First-principles data

tetragonal Ba4Sb2N in No. 139 by r2SCAN+rVV10 -> bare Drude plasma energy 2.33 eV, smallest principal Drude plasma energy ħω_p 0.70 eV, energy of the lowest plasmon mode 1.12 eV, spectral width of the transmission window above the plasmon 0.50 eV, solar absorptance at zero transmittance 70 %, VLT (10 nm film) 50 %
rhombohedral NiPt2Ag in No. 160 by r2SCAN -> bare Drude plasma energy 6.93 eV, smallest principal Drude plasma energy ħω_p 5.36 eV, energy of the lowest plasmon mode 23.34 eV, plasmonic FOM (−Re ε/Im ε) at 633 nm 0.63, solar absorptance at zero transmittance 30 %, VLT (10 nm film) 27 %
tetragonal La2Ni3ZnSi4 in No. 115 by r2SCAN -> bare Drude plasma energy 4.39 eV, smallest principal Drude plasma energy ħω_p 2.77 eV, energy of the lowest plasmon mode 15.30 eV, solar absorptance at zero transmittance 46 %, VLT (10 nm film) 32 %, spectral extent of optical hyperbolicity 0.00 eV
trigonal ordered Sr0.5Ca0.5AuBi in No. 164 by r2SCAN+rVV10 -> bare Drude plasma energy 1.55 eV, smallest principal Drude plasma energy ħω_p 0.67 eV, energy of the lowest plasmon mode 11.15 eV, solar absorptance at zero transmittance 50 %, VLT (10 nm film) 15 %, spectral extent of optical hyperbolicity 0.00 eV
CaMg4Zn2 in R-3m by r2SCAN -> bare Drude plasma energy 5.54 eV, smallest principal Drude plasma energy ħω_p 4.69 eV, energy of the lowest plasmon mode 10.84 eV, plasmonic FOM (−Re ε/Im ε) at 633 nm 1.2, solar absorptance at zero transmittance 25 %, VLT (10 nm film) 26 %
cubic Co3Ge7 in No. 229 by r2SCAN -> bare Drude plasma energy 1.71 eV, energy of the lowest plasmon mode 19.18 eV, solar absorptance at zero transmittance 43 %, VLT (10 nm film) 12 %, mean interband ε″ (800–2500 nm) 34
monoclinic La3IrPd in No. 12 by r2SCAN -> bare Drude plasma energy 2.51 eV, smallest principal Drude plasma energy ħω_p 2.27 eV, energy of the lowest plasmon mode 10.60 eV, plasmonic FOM (−Re ε/Im ε) at 633 nm 0.08, solar absorptance at zero transmittance 47 %, VLT (10 nm film) 37 %
tetragonal LaRh2Zn4 in No. 136 by r2SCAN -> bare Drude plasma energy 4.74 eV, smallest principal Drude plasma energy ħω_p 4.27 eV, energy of the lowest plasmon mode 11.72 eV, plasmonic FOM (−Re ε/Im ε) at 633 nm 0.14, solar absorptance at zero transmittance 38 %, VLT (10 nm film) 22 %
tetragonal Zr2RuAg in No. 123 by r2SCAN -> bare Drude plasma energy 4.54 eV, smallest principal Drude plasma energy ħω_p 3.71 eV, energy of the lowest plasmon mode 12.50 eV, plasmonic FOM (−Re ε/Im ε) at 633 nm 0.14, solar absorptance at zero transmittance 42 %, VLT (10 nm film) 29 %
tetragonal Nb2MoRu5B2 in No. 127 by r2SCAN -> bare Drude plasma energy 3.52 eV, smallest principal Drude plasma energy ħω_p 1.28 eV, solar absorptance at zero transmittance 42 %, VLT (10 nm film) 10 %, spectral extent of optical hyperbolicity 0.53 eV, mean interband ε″ (800–2500 nm) 18
TbFe4Al8 in I4/mmm by r2SCAN -> bare Drude plasma energy 3.93 eV, smallest principal Drude plasma energy ħω_p 3.04 eV, energy of the lowest plasmon mode 17.34 eV, plasmonic FOM (−Re ε/Im ε) at 633 nm 0.00, solar absorptance at zero transmittance 44 %, VLT (10 nm film) 29 %
TiIr3Al2 in P4/mmm by r2SCAN -> bare Drude plasma energy 5.53 eV, smallest principal Drude plasma energy ħω_p 5.21 eV, energy of the lowest plasmon mode 7.57 eV, solar absorptance at zero transmittance 47 %, VLT (10 nm film) 26 %, spectral extent of optical hyperbolicity 0.00 eV